L12 SnPd₃ (Pm-3m) by DFT (PBEsol) → lowest q = 0 optical phonon frequency ν_opt (minus sign if imaginary) 114.4 cm-1
tetragonal AlMgSi (P4/nmm) by PET-OMAD-S (machine-learned potential) → lowest q = 0 optical phonon frequency ν_opt (minus sign if imaginary) 147.5 cm-1